triclinic Hf₂ZrNb₂S₁₀ (P1)
functional: DFT (r2SCAN)
density of states N(E) averaged over approximately E_F ± 0.4 eV: 0.297 states/eV per atom